Simulation summary

r2SCAN with semicore states run on amorphous ternary oxide containing indium and gallium in a mole ratio of 2 to 1, O atom (bonded to 3 In and 1 Ga at 1.91 to 2.30 Å), defect-free, melt-quenched sample 6 (remark: such values missed their lab check; a learned potential made the glass) finished: NQCC C_Q for ¹⁷O = -2.25 MHz
LAK on r2SCAN geometries run on amorphous 1:1:2 indium-gallium-zinc oxide, O atom (bonded to 1 In, 1 Ga and 1 Zn at 1.96 to 2.06 Å), defect-free, melt-quenched sample 8 (remark: such values missed their lab check; a learned potential made the glass) finished: NQCC C_Q for ¹⁷O = -3.38 MHz
LAK on r2SCAN geometries run on amorphous ternary oxide containing gallium and zinc in a mole ratio of 2 to 1, O atom (bonded to 2 Ga and 1 Zn; to 3 Ga and 1 Zn without the defect; 3.01 Å from the defect) at interstitial H (charge +1; as a hydroxyl; nearest metals Zn at 2.4 Å, Zn at 2.5 Å, Ga at 2.6 Å, Zn at 2.7 Å and Ga at 3.0 Å) (remark: such values missed their lab check; a learned potential made the glass; includes a lasting rearrangement of the glass) finished: NQCC C_Q for ¹⁷O = -3.77 MHz
LAK on r2SCAN geometries run on amorphous 4:1:1 indium-gallium-zinc oxide, O atom (bonded to 2 In, 1 Ga and 1 Zn; 3.25 Å from the defect) at interstitial H (charge +1; as a hydroxyl; nearest metals In at 2.7 Å, Zn at 2.7 Å, Zn at 2.8 Å, In at 2.8 Å and In at 2.9 Å) (remark: such values missed their lab check; a learned potential made the glass) finished: NQCC C_Q for ¹⁷O = 2.67 MHz